Computed values

slab model of the orthorhombic Pca21 ZrO2 (001) surface (free-standing, 6 cation layers), Ps ∥ c, 1×2, 2 OH⁻ added on the face the polarization points toward and 2 H⁺ on the opposite face, 1 La for Zr with 1 F for O per 53 Å² cell, dopants in the first cation layer at the face the polarization points away from
functional: one-shot HSE06 on r2SCAN+rVV10 orbitals and geometries
remark: the same calculation in r2SCAN+rVV10 missed its lab check; includes a rearrangement of a face with the dopants in the middle
ΔE_seg referenced to the film's central layers (negative if exothermic): -1.648 eV per La